When hydrogen loss from adsorbed H2O2 (H2O2* → OOH* + H*) on the Ir(111) slab carrying 1.9 preadsorbed C5H4Me groups per nm² (1.61 nm² cell) is calculated with rev-vdW-DF2 (remark: this method missed its lab check on clean surfaces' barriers; the clean surface's cell may differ in width), the ΔETS relative to the clean surface (gas-phase reference for both) is -0.18 eV.
When the reaction MoCp2Cl2* + O* → MoCpCl2* + cyclo[CH(O)CHCHCHCH]* on Mo(110) precovered with 9.1 O per nm² (1.75 nm² cell) is calculated with r2SCAN+rVV10//rev-vdW-DF2 (remark: the same calculation in rev-vdW-DF2 missed its lab check on clean surfaces' barriers; the barrier may be far too high, as the path may not begin at the reactant's lowest pose; the clean surface was searched harder than the layer; only an estimate, as no saddle converged; it binds differently on the clean surface; the clean surface's cell may differ in width; the clean surface's value is doubtful), the ΔETS relative to the clean surface (gas-phase reference for both) is 1.36 eV.
We ran RPBE//rev-vdW-DF2 on the reaction Ru(dmpd)2* + O* → Ru(CH3C(CH)CHC(CH2)CH3)(dmpd)* + OH* on Ru(10-15) precovered with 5.9 O per nm² (1.69 nm² cell, dmpd: 2,4-dimethylpentadienyl) (remark: the layer rearranges into a higher form than its reference, and a lower one may exist; the search may have missed a lower arrangement of the layer; it binds differently on the clean surface; the clean surface's cell may differ in width) and found that its ΔETS relative to the clean surface (gas-phase reference for both) is 3.36 eV.